When RbZnP3O9 in R3 is calculated with r2SCAN, the ΔEf is -2.3 eV/atom.

When LuGaAl in Pnma (nonmagnetic calculation) is calculated with r2SCAN, the ΔEf is -0.6 eV/atom.